crystal & symmetry & system & functional & result \\
\hline
InMgPdRu & F-43m, #216 & -0.8% biaxial strain in the (111) plane & r²SCAN-L & volume 16 Å³/atom \\
Ga$_3$GeMg$_6$Si$_2$ & C2, #5 & - & r2SCAN & longitudinal speed of sound in a polycrystal 5.740 km/s; transverse speed of sound in a polycrystal 3.364 km/s; elastic Debye temperature 413.7 K \\
CdHgS$_3$SeZn$_2$ & Pm, #6 & +2.4% biaxial strain in the (001) plane, other dimensions held & HSE06 & lowest optical phonon at the zone centre (negative if imaginary) 35.76 cm⁻¹ \\
Pb$_2$SeTe & R-3m, #166 & +3% biaxial strain in the (0001) plane & r2SCAN & lowest optical phonon at the zone centre (negative if imaginary) -44.35 cm⁻¹ \\
BeS$_2$Zn & P3m1, #156 & -3% uniaxial strain along [1-100] & r2SCAN & volume 17 Å³/atom \\
CdGaAsS & R3m & - & SOGGA11-X & theoretical band gap 3.1 eV \\
CuSi$_2$Zr$_6$ & P-62m, #189 & - & PBEsol & elastic constant C44 65.51 GPa; Poisson's ratio (Hill average) 0.309; longitudinal speed of sound in a polycrystal 5.585 km/s; transverse speed of sound in a polycrystal 2.938 km/s; elastic Debye temperature 366.5 K \\
N$_2$OTi$_2$ & I4/mmm, #139 & - & rSCAN & theoretical smallest direct gap 1.381 eV \\